Calculations on electron carriers in Al2CaSb2O7 (space group R32, No. 155) with HSE06 + SOC yield a S (900 K, doping 1e+18 cm⁻³) of -702 μV K⁻¹, a S (900 K, doping 1e+19 cm⁻³) of -504 μV K⁻¹, a S (900 K, doping 1e+20 cm⁻³) of -306 μV K⁻¹ and a S (900 K, doping 1e+21 cm⁻³) of -113 μV K⁻¹.

Calculations on AlSiP3 (space group Pnma, No. 62) with r2SCAN + SOC (remark: The undoped crystal's own electrons and holes change the coefficient by 10 μV/K or more up to 10¹⁸ per cm³ at 600 K and up to 10¹⁹ at 900 K, and the second set's often at heavier doping and lower temperature too. Those values hang on the gap, and on giving electrons and holes the same relaxation time. r2SCAN usually makes a gap too narrow. HSE06 gives these bands a gap of 0.87 eV) yield an intrinsic Seebeck coefficient along the c axis at 300 K of 157 μV K⁻¹, an intrinsic Seebeck coefficient along the c axis at 600 K of 144 μV K⁻¹ and an intrinsic Seebeck coefficient along the c axis at 900 K of 136 μV K⁻¹.

With r2SCAN+rVV10 and r2SCAN, we obtain for Al2Si4O12 (space group P-1, No. 2) a frequency of the strongest IR mode of 1045 1/cm, an absolute infrared intensity of the most intense band of 2512 km/mol, a total IR intensity of 12496 km/mol and a highest polar LO phonon frequency of 1221 1/cm.

With r2SCAN, we obtain for MgZn7O8 (space group Cm) (at 600 K) a 50% quantile of the κL-weighted phonon frequency distribution of 65 1/cm and a 90% quantile of the κL-weighted phonon frequency distribution of 132 1/cm.